r2SCAN+rVV10 gives the etch step (*O)3Si(OCH3) + H2O(g) → (*O)2Si(OCH3)(OH) + *OH (H2O breaking the Si-O back bond) on low-cristobalite SiO₂(101) with 4.9 OCH₃ per square nanometre (supercell cross-section 1.63 nm²) (remark: this method missed its lab check on barriers) an activation energy from the adsorbed state of 1.73 eV, a transition state energy ETS referenced to the free reactants of 1.24 eV and a reverse barrier height of 1.07 eV.